| formula | case | method | remark | core-level Zr 3d binding-energy shift (relative to the same atom without the defect) [eV] | initial-state part of the Zr 3d shift (relative to the same atom without the defect) [eV] | final-state (screening) part of the Zr 3d shift (relative to the same atom without the defect) [eV] |
|---|---|---|---|---|---|---|
| o-Hf0.5Zr0.5O2(100)/a-SiO2 heterostructure | Zr atom (bonded to 7 O at 1.99 to 2.62 Å; 3.3 Å from the defect's centre; 1.5 Å into the orthorhombic Hf0.5Zr0.5O2 from the interface) at an O vacancy with added N (charge +5; 1.0 Å into the amorphous SiO2 from the interface) in a stack | PBEsol ΔSCF on HSE06 geometries | atoms' shifts narrowly missed their lab check; one small model of the interface; the alloy is an ordered stand-in; includes a wider rearrangement of the stack; atoms move off their sites; the passivant doesn't stay bonded at the defect; a final state kept from drawing electrons into an empty level | 1.02 | 1.13 | -0.11 |